Simulation summary

## RbTlSc$_{2}$S$_{4}$ in P-6m2
r2SCAN results
heat of formation: -1.8 eV atom⁻¹

## Hf$_{3}$Cu in Pm-3m
PET-OMat-S (machine-learned potential) results
heat of formation: 0.1 eV atom⁻¹